First-principles data

Within rev-vdW-DF2, SiH3OCH3 adsorbed on Si-terminated TaSi2(10-12) is found to have a O-Si bond length within the adsorbate of 1.82 Å and a longest Si-H bond length within the adsorbate of 1.89 Å.